Computed values

When the aqueous equilibrium [Co(H2O)6]³⁺ + C6H4N3⁻ ⇌ [Co(C6H4N3)(H2O)5]²⁺ + H2O (ligand, in any protonation state: benzotriazole) is calculated with ωB97M-V/SMD//B3LYP-D4 with 12 explicit outer waters (remark: this method missed its lab check; the method's mean absolute error on like measurements is 1.8 log units; a ligand is largely a radical, so the oxidation state is only formal; a species' energy may be somewhat high, as it was relaxed in another filling of its open shell), the log10 of the binding constant at 25 °C is 4.6 and the standard Gibbs energy of reaction at 25 °C is -26.0 kJ/mol. We ran PBE0-D3(BJ)/SMD//B3LYP-D4 with 12 explicit outer waters on [FeF2(H2O)4]⁺(aq) + F⁻(aq) ⇌ [FeF3(H2O)3](aq) + H2O (remark: the same calculation in ωB97M-V/SMD missed its lab check; the method's mean absolute error on like measurements is 2.2 log units) and found that its log10 of the binding constant at 25 °C is 2.4.